DFT results

SnGe2SiO8 in P2/m, biaxially strained by -1% in the (001) plane; r²SCAN; computed electronic band gap 2.63 eV
Ga5InAs6 in Pmm2; HSE06@PBE; computed electronic band gap 0.91 eV
InGaAl2P4 in R3m, -1.5% uniaxial strain along [0001]; PBEsol; mean lateral strain ε_lat 0.340 %
SbB3O6 in C2; PBEsol; B_0 51 GPa
Fe2PtCo in I4/mmm; PBEsol; theoretical density 12.51 g/cm³; mean distance to the closest neighbouring atom 2.577 Å; cell length a 3.656 Å; lattice constant c 7.262 Å; average distance from the Co site to its 12 nearest neighbors 2.580 Å
chalcopyrite magnesium silicon phosphide, under uniaxial strain of -0.8% in the [001] direction; PBEsol; electron band mass 0.34 m_e
MgIr2O4 in Fd-3m, biaxially strained by +2% in the (001) plane; PET-OMAD-S (machine-learned potential) (remark: without LO-TO splitting); ω_max(Γ) 589 cm-1
Ni2SiO4 in Fd-3m; PBE; net spin moment 0.57 Bohr magnetons per atom